scalar-relativistic ωB97M-V run on isolated neutral C–Ba atom pair, lowest state found, referenced to the free atoms (remark: not checked against measurements) finished: interaction energy at a separation of 1.6 Å = 1.379 eV, interaction energy at a separation of 1.8 Å = -0.966 eV, interaction energy at a separation of 2 Å = -1.816 eV
scalar-relativistic PBE0 run on isolated neutral Ne–V atom pair, lowest state found, referenced to the free atoms (remark: not checked against measurements) finished: interaction energy at a separation of 1.5 Å = 4.922 eV, interaction energy at a separation of 1.6 Å = 3.060 eV, interaction energy at a separation of 1.8 Å = 1.211 eV, interaction energy at a separation of 2 Å = 0.522 eV, interaction energy at a separation of 2.2 Å = 0.259 eV, interaction energy at a separation of 2.4 Å = 0.147 eV
scalar-relativistic PBE0 run on isolated neutral N–Ni atom pair, lowest state found, referenced to the free atoms (remark: not checked against measurements) finished: interaction energy at a separation of 0.4 Å = 787.0 eV, interaction energy at a separation of 0.45 Å = 556.3 eV, interaction energy at a separation of 0.5 Å = 389.9 eV, interaction energy at a separation of 0.6 Å = 197.5 eV, interaction energy at a separation of 0.7 Å = 105.3 eV, interaction energy at a separation of 0.8 Å = 58.64 eV
scalar-relativistic CCSD(T) run on an isolated pair of neutral C and Sc atoms, lowest electronic state found, relative to the separate atoms (remark: not checked against measurements) finished: interaction energy at a separation of 1.4 Å = 0.036 eV, interaction energy at a separation of 1.5 Å = -1.281 eV
scalar-relativistic LDA run on an isolated pair of neutral Sr and Bi atoms, lowest electronic state found, relative to the separate atoms (remark: not checked against measurements) finished: interaction energy at a separation of 0.8 Å = 730.9 eV, interaction energy at a separation of 0.9 Å = 454.5 eV, interaction energy at a separation of 1 Å = 291.7 eV
scalar-relativistic Hartree-Fock run on an isolated pair of neutral N and Ba atoms, lowest electronic state found, relative to the separate atoms (remark: not checked against measurements) finished: interaction energy at a separation of 0.2 Å = 7183.9 eV, interaction energy at a separation of 0.25 Å = 4430.4 eV, interaction energy at a separation of 0.3 Å = 2926.3 eV, interaction energy at a separation of 0.35 Å = 2042.3 eV, interaction energy at a separation of 0.4 Å = 1470.4 eV, interaction energy at a separation of 0.45 Å = 1073.3 eV
scalar-relativistic r2SCAN run on isolated neutral Ca–Sn atom pair, lowest state found, referenced to the free atoms (remark: not checked against measurements) finished: interaction energy at a separation of 0.25 Å = 10318.4 eV, interaction energy at a separation of 0.3 Å = 6791.7 eV, interaction energy at a separation of 0.35 Å = 4578.9 eV, interaction energy at a separation of 0.4 Å = 3215.0 eV, interaction energy at a separation of 0.45 Å = 2333.3 eV, interaction energy at a separation of 0.5 Å = 1744.0 eV
scalar-relativistic LDA run on isolated neutral Rb–Ru atom pair, lowest state found, referenced to the free atoms (remark: not checked against measurements) finished: interaction energy at a separation of 1.3 Å = 45.73 eV, interaction energy at a separation of 1.4 Å = 28.55 eV, interaction energy at a separation of 1.5 Å = 17.24 eV, interaction energy at a separation of 1.6 Å = 9.810 eV, interaction energy at a separation of 1.8 Å = 2.166 eV, interaction energy at a separation of 2 Å = -0.519 eV
scalar-relativistic MP2 run on an isolated pair of neutral Ca and Tc atoms, lowest electronic state found, relative to the separate atoms (remark: not checked against measurements; less sure, as one determinant describes the pair poorly) finished: interaction energy at a separation of 1.8 Å = 2.265 eV, interaction energy at a separation of 2 Å = 0.709 eV
scalar-relativistic Hartree-Fock run on an isolated pair of neutral H and Na atoms, lowest electronic state found, relative to the separate atoms (remark: not checked against measurements) finished: interaction energy at a separation of 1.2 Å = 2.039 eV, interaction energy at a separation of 1.3 Å = 0.993 eV, interaction energy at a separation of 1.4 Å = 0.252 eV
scalar-relativistic CCSD(T) run on isolated neutral Sc–W atom pair, lowest state found, referenced to the free atoms (remark: not checked against measurements; lacks spin-orbit coupling, which matters here) finished: interaction energy at a separation of 1.6 Å = 4.956 eV
scalar-relativistic CCSD(T) run on isolated neutral H–Xe atom pair, lowest state found, referenced to the free atoms (remark: not checked against measurements) finished: interaction energy at a separation of 1.2 Å = 7.274 eV, interaction energy at a separation of 1.3 Å = 5.132 eV, interaction energy at a separation of 1.4 Å = 3.679 eV, interaction energy at a separation of 1.5 Å = 2.678 eV, interaction energy at a separation of 1.6 Å = 1.975 eV, interaction energy at a separation of 1.8 Å = 1.104 eV
scalar-relativistic r2SCAN run on an isolated pair of neutral Si and Lu atoms, lowest electronic state found, relative to the separate atoms (remark: not checked against measurements) finished: interaction energy at a separation of 1.2 Å = 47.57 eV, interaction energy at a separation of 1.3 Å = 30.41 eV, interaction energy at a separation of 1.4 Å = 19.44 eV, interaction energy at a separation of 1.5 Å = 12.31 eV, interaction energy at a separation of 1.6 Å = 7.577 eV, interaction energy at a separation of 1.8 Å = 2.122 eV
scalar-relativistic MP2 run on isolated neutral Si–Re atom pair, lowest state found, referenced to the free atoms (remark: not checked against measurements; lacks spin-orbit coupling, which matters here; less sure, as one determinant describes the pair poorly) finished: interaction energy at a separation of 1.2 Å = 47.27 eV, interaction energy at a separation of 1.4 Å = 18.15 eV
scalar-relativistic ωB97M-V run on isolated neutral Mg–Br atom pair, lowest state found, referenced to the free atoms (remark: not checked against measurements) finished: interaction energy at a separation of 0.5 Å = 868.9 eV, interaction energy at a separation of 0.7 Å = 296.6 eV, interaction energy at a separation of 0.8 Å = 179.6 eV, interaction energy at a separation of 0.9 Å = 114.5 eV, interaction energy at a separation of 1 Å = 76.37 eV, interaction energy at a separation of 1.1 Å = 52.45 eV
scalar-relativistic ωB97M-V run on isolated neutral Ti–Mo atom pair, lowest state found, referenced to the free atoms (remark: not checked against measurements) finished: interaction energy at a separation of 0.6 Å = 895.4 eV, interaction energy at a separation of 0.7 Å = 523.9 eV, interaction energy at a separation of 0.8 Å = 299.7 eV, interaction energy at a separation of 0.9 Å = 173.3 eV, interaction energy at a separation of 1 Å = 101.9 eV, interaction energy at a separation of 1.1 Å = 60.09 eV
scalar-relativistic LDA run on isolated neutral S–Te atom pair, lowest state found, referenced to the free atoms (remark: not checked against measurements) finished: interaction energy at a separation of 0.7 Å = 535.7 eV, interaction energy at a separation of 0.8 Å = 329.1 eV, interaction energy at a separation of 0.9 Å = 211.1 eV, interaction energy at a separation of 1 Å = 139.9 eV, interaction energy at a separation of 1.1 Å = 93.99 eV, interaction energy at a separation of 1.2 Å = 62.67 eV
scalar-relativistic MP2 run on isolated neutral C–Nb atom pair, lowest state found, referenced to the free atoms (remark: not checked against measurements) finished: interaction energy at a separation of 1.5 Å = -5.004 eV
scalar-relativistic CCSD(T) run on isolated neutral Ga–Cd atom pair, lowest state found, referenced to the free atoms (remark: not checked against measurements) finished: interaction energy at a separation of 1.4 Å = 28.48 eV, interaction energy at a separation of 1.5 Å = 18.70 eV, interaction energy at a separation of 1.6 Å = 12.31 eV, interaction energy at a separation of 1.8 Å = 5.346 eV, interaction energy at a separation of 2 Å = 2.201 eV, interaction energy at a separation of 2.2 Å = 0.761 eV
scalar-relativistic r2SCAN run on an isolated pair of neutral Ne and Pd atoms, lowest electronic state found, relative to the separate atoms (remark: not checked against measurements) finished: interaction energy at a separation of 0.5 Å = 908.7 eV, interaction energy at a separation of 0.6 Å = 502.3 eV, interaction energy at a separation of 0.7 Å = 294.1 eV, interaction energy at a separation of 0.8 Å = 180.6 eV, interaction energy at a separation of 0.9 Å = 113.9 eV, interaction energy at a separation of 1 Å = 72.23 eV
scalar-relativistic PBE0 run on isolated neutral Rb–Rh atom pair, lowest state found, referenced to the free atoms (remark: not checked against measurements) finished: interaction energy at a separation of 0.3 Å = 10075.1 eV, interaction energy at a separation of 0.35 Å = 6799.9 eV, interaction energy at a separation of 0.4 Å = 4832.3 eV, interaction energy at a separation of 0.45 Å = 3412.7 eV, interaction energy at a separation of 0.5 Å = 2441.8 eV, interaction energy at a separation of 0.6 Å = 1358.6 eV
scalar-relativistic PBE0 run on an isolated pair of neutral Cr and Ba atoms, lowest electronic state found, relative to the separate atoms (remark: not checked against measurements) finished: interaction energy at a separation of 1.3 Å = 44.69 eV, interaction energy at a separation of 1.4 Å = 29.27 eV, interaction energy at a separation of 1.5 Å = 19.20 eV, interaction energy at a separation of 1.6 Å = 12.62 eV, interaction energy at a separation of 1.8 Å = 5.682 eV, interaction energy at a separation of 2 Å = 2.639 eV
scalar-relativistic PBE0 run on isolated neutral Si–Cs atom pair, lowest state found, referenced to the free atoms (remark: not checked against measurements) finished: interaction energy at a separation of 0.25 Å = 8082.7 eV, interaction energy at a separation of 0.3 Å = 5390.6 eV, interaction energy at a separation of 0.35 Å = 3694.3 eV, interaction energy at a separation of 0.4 Å = 2592.4 eV, interaction energy at a separation of 0.45 Å = 1880.0 eV, interaction energy at a separation of 0.5 Å = 1407.7 eV
scalar-relativistic CCSD(T) run on isolated neutral Ga–Au atom pair, lowest state found, referenced to the free atoms (remark: not checked against measurements) finished: interaction energy at a separation of 0.9 Å = 312.8 eV, interaction energy at a separation of 1 Å = 197.1 eV, interaction energy at a separation of 1.1 Å = 124.8 eV, interaction energy at a separation of 1.2 Å = 78.17 eV, interaction energy at a separation of 1.3 Å = 48.35 eV, interaction energy at a separation of 1.4 Å = 29.44 eV